| Compound | Space group | System | Theory | Remark | Result |
|---|---|---|---|---|---|
| bixbyite In2O3 | Ia-3 | C on O's site next to C on O's site | HSE06 hybrid DFT | a level of C_O–C_O may be missing | binding energy (positive if they attract) (C_O(+2) + C_O(+2) → C_O–C_O(+4)) 3.06 eV; binding energy (positive if they attract) (C_O(+2) + C_O(+2) + 2 e⁻ → C_O–C_O(+2)) 5.18 eV |
| cubic K2SnBr6 | Fm-3m | (110) surface, ending in half a plane of Br over K2SnBr2 | r2SCAN+rVV10 | - | tensile surface stress averaged over directions 0.0 N/m |
| Y3ZnN | Pm-3m | (2 1 0) surface, terminated by a half-occupied layer of YZn, with Y2N beneath | r2SCAN meta-GGA | - | surface energy 1.40 J/m² |
| Ca2MgO3 | P-3m1 | interstitial H | r2SCAN with HSE06 band edges | - | transition level above valence band (+1/-1) 3.91 eV; transition level below conduction band (+1/-1) 1.82 eV |